First-principles data

DD-PBE0 on HSE06 geometries predicts that the Sb_Si–Au_Si complex in diamond cubic elemental silicon in #227 (defect charge 0, total spin 1, approximate point group C3v) (remark: the ground state is unsure) has a combined contribution of all gold atoms to the net spin magnetisation of 0.34 electrons, a combined contribution of all antimony atoms to the net spin magnetisation of 0.01 electrons and a combined contribution of all silicon atoms to the net spin magnetisation of 1.64 electrons.
r2SCAN+rVV10 predicts that the reaction H* + H* → H2(g) (recombinative desorption) at two bonded surface atoms (Ga-H and Sb-H) on otherwise adsorbate-free GaAs(110) surface (periodic surface cell, 1.35 nm²) has a Bader charge of the reacting Sb atom at the transition state of -0.19 e and a Bader charge of the reacting Ga atom at the transition state of 0.75 e.
r2SCAN+rVV10 gives an In adatom on Ir(100) (remark: this method missed its lab check on barriers) a lowest hopping diffusion barrier of 0.579 eV.
binary-encounter-Bethe (BEB) theory on G0W0 levels//ωB97X-D3(BJ) gives gaseous TeOBr (name: bromooxotellurium) (remark: not checked against measurements) an electron energy E_max at peak ionization cross section of 66 eV.